Calculated properties

r²SCAN predicts that TaRh3Zn2 (space group P4/mmm) has a resistivity times mean free path along worst axis of 39.5 ×10⁻¹⁶ Ω m².